Simulation summary

monoclinic HfO₂ [P2₁/c, monoclinic], C_O-Liᵢ, charge 0, spin 1/2, on the O site with 4 Hf at a mean 2.20 Å, about C1 symmetry, nucleus: Hf with 6 O at 2.03 to 2.25 Å and 1 C at 2.31 Å, 2.31 Å from the atom with the most spin
functional: r2SCAN on HSE06 geometries
spin density integrated over the atom's Voronoi cell: 0.094 electrons